DFT results

Formula, Space group, Case, Theory, Remark, Result
"aqueous conversion of [Co(C2H6O7P2)(H2O)4]⁺ (octahedral, singlet, ligand bound by 2 phosphoryl O, protonated at alcohol O and phosphoryl O ×2) to [Co(C2H6O7P2)(H2O)5]⁺ (octahedral, singlet, ligand bound by 1 phosphoryl O, protonated at alcohol O and phosphoryl O ×2)", -, "balanced by liquid water; ligand, in any protonation state: 1-hydroxyethane-1,1-diphosphonate", LC-ωPBE-D3(BJ)/SMD//B3LYP-D4 with no outer waters, not checked against measurements, standard Gibbs free energy change at 25 °C 32.0 kJ/mol
Si0.5Ge0.5(100) with coadsorbed OH (on every dimer Si) and H (on every dimer Ge) in an alternating-side pattern along the row, -, "etch step (*Ge)(*GeH)(*Si)Si(OH) + HF(g) + HF(g) → (*GeH)(*Si)SiF(OH) + *GeH + HF(g) (HF breaking the Si-Ge back bond, with a second HF as the proton's relay), scission of the 2.39 Å bond at the Si center initially coordinated by one O (1.66 Å), one Si (2.36 Å) and two Ge (2.39, 2.47 Å), 1.22 nm² cell", transition-state theory on HSE06-D3(BJ)//r²SCAN+rVV10, r2SCAN+rVV10 missed its lab check on barriers; one random arrangement of the alloy, log base 10 of the per-second reaction rate constant of the adsorbed species at 25 °C -15.8; log base 10 of the per-second reaction rate constant of the adsorbed species at 250 °C -3.5; log base 10 of the per-second reaction rate constant of the adsorbed species at 600 °C 3.1
decomposition of adsorbed Rh(CH3C(O)CC(CH3)O)(CO)2 to adsorbed Rh(CO)2 and CH3C(O)CC(CH3)O species on the Al/Rh-terminated (110) surface of RhAl, -, -, harmonic transition-state theory on optB88-vdW//rev-vdW-DF2, the same calculation in rev-vdW-DF2 missed its lab check on barriers, "log10 k_fwd (s⁻¹) at 200 °C 11.8; log10 k_fwd (s⁻¹) at 300 °C 11.9; log10 k_fwd (s⁻¹) at 400 °C 11.9; log10 kb (s⁻¹ per site, unit coverages) at 300 °C 7.3"
CrO2F⁺ → CrOF⁺ + O (gas phase), -, -, ωB97M-V//ωB97X-D3(BJ), "not checked against measurements; unsure, as CCSD(T) disagrees; the double hybrid and the other functionals disagree", 0 K dissociation energy 2.43 eV
bare NiAl (110) substrate, -, "surface Ni atom (bonded to 6 Al and 4 Ni, and to Si of the adsorbate; 0.1 Å below the adsorbate-free surface's top heavy atom) beside reacted Si2Cl6 (split into Cl5Si2 (on Ni) and Cl (on Al and Ni)), adsorption density 1.08 nm⁻²", PBEsol ΔSCF on r²SCAN+rVV10 geometries, "its lab check passed, but had no case like this; other products may be lower", Ni 2p3/2 core-level binding energy relative to EF (calibrated against one experimental peak) 853.43 eV; EB(Ni 2p3/2) − EB(substrate Ni 2p3/2) 0.56 eV
Ir(cod) adsorbed on Ir(111), -, "cod: 1,5-cyclooctadiene", optB88-vdW//rev-vdW-DF2, the same calculation in rev-vdW-DF2 missed its lab check, "formation energy relative to Ir(s), CH4(g) and H2(g) 6.45 eV"
CH3NH* → CH2NH* + H* step on the Si-terminated IrSi(011) slab (axes b < a < c), -, -, rev-vdW-DF2, -, "length of the breaking C-H bond in the transition state 1.73 Å; abs(ν_imag) at the TS, rigid slab 545 cm^-1; Q_ads^TS (Bader, net) -0.76 e; ZPE correction to Ea,fwd -0.12 eV"
amorphous gallium zinc oxide with an atomic Ga:Zn ratio of 5:1, -, "Ga atom (bonded to 4 O; 3.74 Å from the defect) at an O vacancy (charge 0; the missing O was bonded to 3 Ga; nearest metals Ga at 1.5 Å, Ga at 1.6 Å, Ga at 2.2 Å, Ga at 3.4 Å and Ga at 3.7 Å)", LAK on r²SCAN geometries, "such values missed their lab check; a learned potential made the glass; the sign means little, as η is near 1", ⁷¹Ga NMR quadrupolar coupling parameter C_Q -23.1 MHz
a-TiO2 with an OH site density of 4.1 sites/nm², -, "reaction O-H* + MoO2Cl2 → O-MoO2Cl* + HCl at a full inhibitor layer of butylphosphonic acid (bound by BuPO3H2 + OH* → PC4H10O3* + H2O; 3.4 per nm²), less one molecule per cell,, lateral cell area: 1.46 nm²", rev-vdW-DF2//r²SCAN+rVV10, not checked against measurements; a lower path may exist; an unconfirmed saddle; one patch of a glass that a learned potential made; the reference layer relaxed to a lower form, "ΔETS (vs. separated reactants) 0.49 eV; activation energy from the adsorbed state 1.26 eV; shift of the transition-state energy by the inhibitor, inhibited less uninhibited surface, each at its best site 1.11 eV"
gas-phase reaction Al(N(CH3)2)2Br → Al(N(CH3)2)2 + Br, -, -, a collision-limit estimate on r²SCAN-D4//PBE0-D3(BJ) with Lindemann falloff, not checked against measurements, log10 of the upper limit to the rate constant in s⁻¹ at 300 °C in 100 Pa of N2 -22.2
gaseous SnMe3(NCO), -, name: (isocyanato)trimethyltin, ωB97M-V without VV10//ωB97X-D3(BJ), -, total dipole moment 4.63 D
GaMe3 adsorbed on a free monolayer of MoS2, -, associative (non-dissociative) adsorption at 0.72 nm⁻², r²SCAN+rVV10, -, slab deformation energy 0.00 eV; adsorbate contribution to the deformation energy 0.04 eV; adsorbate-surface interaction energy E_int at the adsorbed geometry -0.53 eV; change in nonlocal dispersion energy on adsorption -0.34 eV
an isolated pair of neutral Si and Ca atoms, -, "lowest electronic state found, relative to the separate atoms", scalar-relativistic ωB97M-V, not checked against measurements, potential energy of interaction with the atoms 0.15 Å apart 9940.5 eV; potential energy of interaction with the atoms 0.2 Å apart 5703.5 eV; potential energy of interaction with the atoms 0.25 Å apart 3599.4 eV; potential energy of interaction with the atoms 0.3 Å apart 2465.0 eV; potential energy of interaction with the atoms 0.35 Å apart 1755.9 eV; potential energy of interaction with the atoms 0.4 Å apart 1240.2 eV
"incorporated water (one molecule, as H2O or two hydroxyls) in InGaZnO4 glass cooled at 3 K ps⁻¹", -, "at a site beside a void where it rests at charge 0 as two hydroxyls, with O bonded to Zn at 1.94 Å, Zn at 2.10 Å, In at 2.24 Å, and O bonded to Zn at 2.13 Å, In at 2.23 Å, In at 2.26 Å", DD-PBE0, "a learned potential made the glass; not checked against measurements, and a related check on crystals missed; one site in one model", energy of two hydroxyls relative to the intact molecule -0.59 eV
"adsorbed Cl atom on suspended monolayer GeS with the puckered, black-phosphorus-like structure", -, -, rev-vdW-DF2, not checked against measurements, formation enthalpy of the neutral defect with respect to Cl2(g) -0.73 eV
α-cristobalite SiO2(101) with 4.9 single silanols per nm², -, "band of the rock of CH3 bonded to O (4 modes per cell) at the reacting site after the step O-H* + SiPh(OMe)3 → O-SiPh(OMe)2* + MeOH, 1.6 nm² cell", rev-vdW-DF2, such values missed their lab check in r2SCAN+rVV10; the product may have lower forms, intensity-weighted harmonic frequency ΣI_iω_i/ΣI_i 1156 cm^-1
"clean NiSi(010) (Pnma setting, b the shortest axis)", -, "Se atom (bonded to 2 H, and to Ni of the surface) of intact adsorbed H2Se, adsorption density 0.89 nm⁻²", PBEsol ΔSCF on r²SCAN+rVV10 geometries, "not checked against measurements; the thin slab distorts; the surface is metastable, as it has a lower form; at best metastable, as a reacted form is lower", "selenium 3d5/2 core-electron binding energy shift (ΔCEBE) from Se bonded to 2 H in gaseous H2Se, after addition of the work function of the surface without adsorbate -1.78 eV"
"initially bare monoclinic HfO2(-111), after adsorbing 10.7 HCl per nm²", -, "reaction HCl(g) → HCl(surface, split or whole), 1.31 nm² cell", RPBE//r²SCAN+rVV10, "not checked against measurements; a rebuilt layer, which a real surface needn't reach", "avg. reaction energy, zero to current coverage -0.48 eV; average ΔE of reaction over the coverage range from 6.9 per nm² to the present coverage -0.17 eV"
3C-silicon carbide, F-43m, "Ga-for-C substitution (GaC), q = +2, 3 unpaired spins, without phonon-carrier scattering", HSE06 (partly with r²SCAN force constants) + T-matrix and Boltzmann transport, "the same calculation in r2SCAN missed its lab check on dopants that give free carriers; the defect's scattering is probably a little low; leaves out scattering by the defect's spin or reorientation; may not be converged in the phonon mesh; from a small supercell, whose images affect the defect strongly", n_defect for a 10% reduction in κL at 300 K 2.1e+18 per cm³; n_defect for a 50% reduction in κL at 300 K 5e+19 per cm³
aluminum- and germanium-doped Pca2_1 Hf0.5Zr0.5O2 with the two dopants on 6.25% and 3.12% of the cation sites respectively and 1.56% of the O sites vacant for charge compensation, -, "fully relaxed, one Zr15Hf14Al2GeO63 special quasirandom structure (SQS), single-domain, x_1 along the long axis and x_3 along P, with P referenced to fluorite", DFT-PBEsol, not checked against measurements, piezoelectric stress coefficient e33 -1.49 C/m²; piezoelectric stress coefficient e31 -1.96 C/m²; piezoelectric stress coefficient e32 -1.73 C/m²; piezoelectric stress coefficient e15 -0.35 C/m²; piezoelectric stress coefficient e24 0.96 C/m²
"amorphous mixed oxide of indium, gallium and zinc in the atomic proportions 1:1:2", -, "Ga atom (bonded to 4 O; 3.53 Å from the defect) at interstitial H (charge -1; as H on metal; nearest metals Zn at 1.7 Å, Zn at 1.8 Å, Ga at 2.2 Å, Zn at 2.9 Å and Zn at 3.1 Å)", DFT-r2SCAN, such values missed their lab check; a learned potential made the glass; usually not the lowest form at this charge; includes a lasting rearrangement of the glass, ⁷¹Ga NMR quadrupolar coupling parameter C_Q 23.1 MHz; electric field gradient asymmetry parameter 0.22
"trisilylamine adsorbed on bare CoSi2(111), ending in a Si-Co-Si trilayer", -, "coverage 0.91 per nm², reacted: split into Si3NH7 (on Co and Si), H (on Co) and H (on Co and Si), 2 Si-H bonds opened", vdW-DF2, not checked against measurements; other products may be lower, "energy of reactive adsorption from the gas phase, negative for exothermic adsorption -0.85 eV"
amorphous gallium zinc oxide with an atomic Ga:Zn ratio of 2:1, -, "O atom (of a hydroxyl; neighbours Ga at 2.10 Å (which has 5 O), Ga at 2.10 Å (3 O), Ga at 2.13 Å (5 O); H at 1.010 Å; 1.01 Å from the defect) at interstitial H (charge -1; as a hydroxyl; nearest metals Ga at 2.4 Å, Ga at 2.4 Å, Ga at 2.5 Å, Ga at 2.5 Å and Ga at 2.6 Å)", HSE06 ΔSCF on r²SCAN geometries, "a learned potential made the glass; metals trap two of the electrons, and in HSE06 such forms are almost never as stable as charge +1; without the cell's charged background, about 0.2 eV higher per unit of positive charge", O 1s core-level shift (CLS) from the mean O binding energy in the pristine film 1.43 eV
gaseous Sc(MeCp)2, -, name: bis(methylcyclopentadienyl)scandium, ωB97M-V without VV10//ωB97X-D3(BJ), -, total dipole moment 0.39 D